First-principles data

r2SCAN meta-GGA run on amorphous In-Ga oxide (In:Ga = 3:1), In atom (bonded to 6 O; 3.97 Å from the defect) at interstitial H (charge -1; as H on metal; nearest metals In at 1.8 Å, In at 1.9 Å, Ga at 2.8 Å, Ga at 3.0 Å and Ga at 3.7 Å) (remark: not checked against measurements; a learned potential made the glass; usually not the lowest form at this charge; without the cell's charged background, about 0.2 eV higher per unit of positive charge; with the core hole its sign may differ) finished: initial-state In 1s binding-energy shift (relative to its element's mean in the defect-free film) = -0.60 eV, initial-state In 1s binding-energy shift (relative to the same atom without the defect) = -0.07 eV